DFT results

According to DFT (LDA), hcp Mg (P63/mmc) has a density of states within about 0.2 eV of the Fermi level of 0.432 states/eV per atom, a Drude plasma energy (mean over directions) of 7.872 eV, a Drude plasma energy (in the basal plane) of 7.651 eV, a Drude plasma energy (along c) of 8.296 eV, a resistivity times mean free path, ρλ (mean over directions) of 9.320 10⁻¹⁶ Ω m² and a resistivity times mean free path, ρλ (in the basal plane) of 9.694 10⁻¹⁶ Ω m². At the DFT-PBE level, TiTaRu2 (P4/mmm, tetragonal) shows a density of states within about 0.2 eV of the Fermi level of 0.826 states/eV per atom and a mean Fermi velocity of 3.284 10⁵ m/s.